First-principles data

| Formula | Symmetry | System | Theory | Remark | Result |
|---|---|---|---|---|---|
| La3Bi2S | P-3m1 | - | HISS | - | density of states within about 0.2 eV of the Fermi level 0.303 states/eV per atom |
| CuIn (10-10) surface | P6/mmm | 10.7 Å film | DFT (r2SCAN) | doubtful | density of states within about 0.2 eV of the Fermi level 0.413 states/eV per atom |
| AuBi | - | (001) thin film, about 12 Å thick | HSE12s+SOC | - | density of states within about 0.2 eV of the Fermi level 0.377 states/eV per atom |
| AgInBi (100) surface | Immm | 8.3 Å film | r2SCAN+SOC | doubtful | density of states within about 0.2 eV of the Fermi level 0.415 states/eV per atom |
| CaSc4Pd5 | - | (110) thin film, about 9 Å thick (on the ordered crystal's own axes), with La for the outermost Ca | mBEEF | - | density of states within about 0.2 eV of the Fermi level 0.586 states/eV per atom |
| V5Al3 (100) surface | I-4m2 | 7.4 Å film | WC | - | density of states within about 0.2 eV of the Fermi level 1.021 states/eV per atom |
| orthorhombic CoSe2 (010) surface | Pnnm | 8.6 Å film | BEEF-vdW | - | density of states within about 0.2 eV of the Fermi level 0.759 states/eV per atom |
| CoCrP2 (110) surface | Pmc2_1 | 8.2 Å film | DFT (r2SCAN) | - | density of states within about 0.2 eV of the Fermi level 0.455 states/eV per atom; spin polarisation near the Fermi level -29.88 %; largest spin moment on one atom 2.549 μB |
| TiTe4 | - | (110) thin film, about 14 Å thick, with S for the outermost Te | DFT (r2SCAN) | doubtful | density of states within about 0.2 eV of the Fermi level 0.264 states/eV per atom |
| CoAg | P-3m1 | (10-10) surface, 9.3 Å film | hybrid DFT (HSE06) | - | density of states within about 0.2 eV of the Fermi level 0.302 states/eV per atom; spin polarisation near the Fermi level -23.11 %; largest spin moment on one atom 2.127 μB |
| LaTa2Fe3 | P4/mmm | (110) surface, 10.7 Å film | BEEF-vdW | - | density of states within about 0.2 eV of the Fermi level 1.117 states/eV per atom; spin polarisation near the Fermi level -35.48 %; largest spin moment on one atom 1.792 μB |
| L12 NbRu3 (311) surface | Pm-3m | 4.6 Å film | DFT (r2SCAN) | - | density of states within about 0.2 eV of the Fermi level 1.198 states/eV per atom |
| In6GaBi2 (001) surface | C2/m | 7.9 Å film | hybrid DFT (HSE06) | - | density of states within about 0.2 eV of the Fermi level 0.373 states/eV per atom |
| La8AgGa2 (010) surface | C2/m | 7.7 Å film | DFT (r2SCAN) | - | density of states within about 0.2 eV of the Fermi level 1.142 states/eV per atom |
| LuPb2 | I4/mmm | (100) surface, 11.5 Å film | WC | - | density of states within about 0.2 eV of the Fermi level 0.883 states/eV per atom |
| PtZnIn | - | (110) thin film, about 11 Å thick, with Ga for the outermost In | DFT (LDA) | doubtful | density of states within about 0.2 eV of the Fermi level 0.449 states/eV per atom |